Simulation summary

compound, space group, case, method, result, measured
Y2AuGe, Amm2, -, r2SCAN meta-GGA, density 7.820 g/cm³; mean distance to the closest neighbouring atom 2.914 Å; lattice parameter a 4.272 Å; b lattice parameter 4.091 Å; c 10.87 Å; mean bond length between the Au site and its 9 nearest neighbours 3.005 Å, -
CuV2S4, Imm2, P = 20 GPa, r2SCAN meta-GGA, density 4.979 g/cm³; mean distance to the closest neighbouring atom 2.271 Å; minimum first-shell coordination distance d_min of S 2.264 Å; longest center-to-vertex distance in the S coordination polyhedron 2.303 Å; volume change -23.03 %, "CuV2S4 (spinel, Fd-3m) at ambient pressure: density 4.12 g/cm³ (X-ray density)"
ZnIn3PSe4, P1, -, HSE06 hybrid DFT, density 5.077 g/cm³; mean distance to the closest neighbouring atom 2.497 Å; lattice parameter a 5.843 Å; b lattice parameter 7.113 Å; c 7.151 Å; average distance from Se to its 3 nearest neighbors 2.585 Å, -
TiSrO3, R-3, -, r2SCAN meta-GGA, density 4.608 g/cm³; mean distance to the closest neighbouring atom 1.999 Å; lattice parameter a 5.378 Å; c 15.84 Å; mean bond length between the Sr site and its 6 nearest neighbours 2.511 Å, "TiSrO3 (cubic, Pm-3m): density 5.116 g/cm³ (single crystal, 293 K)"
Mg3GeC2N6, C2/m, -, r2SCAN meta-GGA, density 2.990 g/cm³; mean distance to the closest neighbouring atom 1.558 Å; lattice parameter a 5.729 Å; b lattice parameter 9.865 Å; c 5.176 Å; conventional-cell β 105.6 degrees, -
WScN3, P21/m, -, r2SCAN meta-GGA, density 6.606 g/cm³; mean distance to the closest neighbouring atom 1.935 Å; lattice parameter a 5.471 Å; b lattice parameter 3.329 Å; c 7.572 Å; conventional-cell β 99.20 degrees, -
InAuBaGe2, I-4m2, -, r2SCAN meta-GGA, density 8.093 g/cm³; mean distance to the closest neighbouring atom 2.846 Å; lattice parameter a 4.722 Å; c 10.94 Å; mean bond length between the In site and its 4 nearest neighbours 2.775 Å, -
BeCd2S3, Cmc21, -, r2SCAN meta-GGA, density 4.350 g/cm³; mean distance to the closest neighbouring atom 2.258 Å; lattice parameter a 11.75 Å; b lattice parameter 6.797 Å; c 6.312 Å; mean bond length between the Be site and its 4 nearest neighbours 2.130 Å, -